TiPdSi (P-6m2, no. 187) by PBEsol -> enthalpy of formation -0.82 eV atom⁻¹
TaAu5 (C2/m, no. 12), under biaxial strain of -1.5% in the (001) plane by CHGNet 0.3.0 (machine-learned potential) (remark: doubtful: it relaxed to a cell whose proportions differ from the given one's by over 8%) -> average volume per atom 18.0 Å3/atom
zinc blende cadmium(II) sulfide (F-43m, no. 216), under +2.25% shear between [001] and [110] by HSE06 -> computed band gap Eg 2.09 eV [expt.: unstrained CdS (sphalerite, F-43m): band gap 2.4 eV]
Al7As4Sb3 (R3m, no. 160) by GAM -> harmonic average of the effective mass of holes over crystal directions 0.220 m_0